First-principles data

Calculations on Ti2SiGe (space group C2/m) with PBE yield a lattice parameter along the a axis of 8.443 Å, a cell length b of 3.669 Å, a length of lattice vector c of 4.465 Å, a density of 5.274 g/cm^3, a mean distance to the closest neighbouring atom of 2.626 Å and a lattice parameter β (conventional cell) of 116.6 degrees.